Formula & Case & Functional & Remark & ¹¹⁵In nuclear quadrupole coupling constant (C_Q) [MHz] \\
\hline
In-Ga-Zn oxide (amorphous, 2:1:3 metal atomic ratio) & In atom (bonded to 4 O and 1 H; to 5 O without the defect; 2.05 Å from the defect) at an O vacancy holding one H (charge -1; as H on metal; the missing O was bonded to 2 In, 1 Ga and 1 Zn; nearest metals In at 2.1 Å, Zn at 2.1 Å, Ga at 2.1 Å, In at 2.2 Å and Zn at 3.3 Å) & HSE06 on r²SCAN geometries & such values missed their lab check, which had only other elements; a learned potential made the glass; metals trap two of the electrons, and in HSE06 such forms are almost never as stable as charge +1; includes a lasting rearrangement of the glass & -354 \\